RPBE run on Mg ad-cluster of 4 atoms on Ru(0001), lowest form found, unreacted with the surface (remark: the same calculation in r2SCAN+rVV10 missed its lab check; the program warned about an electronic state) finished: adatom detachment energy (one atom, final state an isolated adatom) = -0.11 eV
rev-vdW-DF2 run on surface reaction CH2NH2_ads → CHNH2_ads + H_ads on NiSi(010) terminated by both Ni and Si atoms (axis convention b < a < c) finished: r(C···H) of the scissile bond in the transition structure = 1.67 Å, ν_imag of the transition state (magnitude, slab frozen) = 702 1/cm, net QTAIM charge on the adsorbate in the transition state = -0.76 e, ΔZPE‡ (forward) = -0.19 eV
r²SCAN on HSE06 geometries run on 3C-SiC, pair made of substitutional boron on the carbon site and substitutional nitrogen on the carbon site, 3C polytype, charge +1, spin 1/2, about Cs symmetry, nucleus: N with 4 Si at 1.88 to 1.92 Å, part of the defect, 3.11 Å from the atom with the most spin finished: ¹⁴N nuclear quadrupole coupling constant = -0.35 MHz, net spin within the atom's Voronoi cell = -0.001 electrons
r²SCAN+rVV10 run on (101) surface of α-cristobalite SiO2 with 4.9 Q³ silanols/nm², band of the O-H stretch of weakly hydrogen-bonded OH bonded to Hf and Si (one mode per cell) at the reacting site after the step Si-O-H* + HfCl4 → Si-O-HfCl3* + HCl (earlier: SiCl4 binds at O-H and loses Cl as HCl, then H2O replaces the grafted group's Cl with OH, releasing HCl (three times)), 1.6 nm² cell (remark: not checked against measurements; the product may have lower forms) finished: integrated IR absorption intensity per cell, polarised along the surface normal = 2.4 km/mol
transition-state theory on r²SCAN+rVV10 run on a single Zn adatom at a B step (with a triangular microfacet) of Au(111) (remark: this method missed its lab check on barriers; only a scale, as the barrier is under 3 kT) finished: ledge-diffusion hop rate per path along the step bottom at 400 °C = 1.8e+11 s⁻¹
rev-vdW-DF2 run on OH-terminated α-Al2O3(0001) with 15.3 bridging OH nm⁻², band of the antisymmetric Si-C stretch of CH3 bonded to Si (one mode per cell) at the reacting site after the step O-H* + O-SiMe2(NMe2)* → (O)2SiMe2* + HNMe2 (earlier: SiMe2(NMe2)2 binds at O-H and loses NMe2 as HNMe2), 1.4 nm² cell (remark: the product may have lower forms) finished: bond length averaged over the stretching bonds = 1.891 Å
transition-state theory on r²SCAN+rVV10 run on single W adatom on the Cu(111) surface whose outermost layer is one-quarter Sb (remark: not checked against measurements; the adatom is metastable, as it's lower once it enters or rearranges the surface; functionals disagree on its spin; the added element's arrangement is assumed; the prefactor is assumed, and may be tenfold off) finished: exchange frequency per pathway with a surface atom at 25 °C = 1.8 s⁻¹, exchange frequency per pathway with a surface atom at 100 °C = 550 s⁻¹, exchange frequency per pathway with a surface atom at 250 °C = 370000 s⁻¹, exchange frequency per pathway with a surface atom at 400 °C = 1.4e+07 s⁻¹
DD-PBE0 on HSE06 geometries run on wurtzite GaN in P6_3mc, no. 186, pair made of substitutional magnesium on the gallium site and substitutional phosphorus on the nitrogen site, charge 0, spin 1/2, about C3v symmetry, nucleus: Ga with 4 N at 1.94 to 1.95 Å, 4.6 Å from the atom with the most spin, mean of 6 alike finished: ⁶⁹Ga quadrupole coupling constant = 2.67 MHz, net spin within the atom's Voronoi cell = 0.001 electrons